SrLaIr (P3m1) / LDA+SOC / average DOS within approximately ±0.2 eV of the Fermi level 0.509 states/eV per atom